With LDA, we obtain for the (101̄0) Sc₂SiTe surface in R3̄m, rhombohedral (3.4-Å-thick slab) a DOS within ~0.2 eV of EF of 0.614 states/eV per atom.